DFT results

(11$\bar{2}$0)-oriented ZrNbCAs surface (#164), 5.0 Å film / HSE (remark: doubtful: it includes the strain energy of another functional's geometry) / surface energy: 2.34 J/m2
(10$\bar{1}$0)-oriented ThPtAl surface (#189), 12.5 Å film / HSE (remark: doubtful: it includes the strain energy of another functional's geometry) / surface energy: 1.62 J/m2
(101)-oriented CaCu$_{4}$Zn$_{2}$ surface (#139), 3.9 Å film / r²SCAN+D4 / surface energy: 1.57 J/m2
(100)-oriented CuAsSe surface (#62), 17.4 Å film / optB88-vdW (remark: doubtful: it includes the strain energy of another functional's geometry) / surface energy: 0.53 J/m2
(001)-oriented oP10-chromium tetraboride surface, 5.7 Å film / MACE-MPA-0 (machine-learned potential) / surface energy: 2.66 J/m2
YAu2Ga2 (P4/nmm), (100) surface, 10.6 Å film / GGA-PBEsol / surface energy: 1.21 J/m2
(110)-oriented SnPo surface (#216), 10.2 Å film / GGA-PBEsol (remark: doubtful: the cells may differ in a second way, such as a distortion that only some of them made, so their differences needn't come from the stated change) / surface energy: 0.09 J/m2
ZrTiMo2C4 (C2/m), (010) surface, 7.7 Å film / HSE (remark: doubtful: it includes the strain energy of another functional's geometry) / surface energy: 3.15 J/m2